Calculated properties

Formula, Space group, Case, Theory, Remark, Result
palladium pyrophosphate (Pd2P2O7), "C2/c, no. 15", "(20-1) face, terminated by O over O, a half-occupied layer of Pd, P and O, from the bulk band edges", r²SCAN, -, ionization potential (IP) 7.1 eV
C16H16O5S, "P-1, no. 2", "substitutional chlorine on the oxygen site, on the 2i (0.1, 0.23, 0.45) site", DD-RSH-CAM, further charges may be stable, (1+/0) thermodynamic transition level above the valence band edge 1.96 eV; (1+/0) thermodynamic transition level below the conduction band edge 3.71 eV
Ca6As3P(10-1) surface, "P21/c, no. 14", terminated by 2 Ca over Ca, r²SCAN+rVV10, -, out-of-plane displacement of outer calcium atoms (positive away from the slab centre) -0.47 angstrom
RbBF4, Pnma, -, r²SCAN, -, calculated band gap 8.9 eV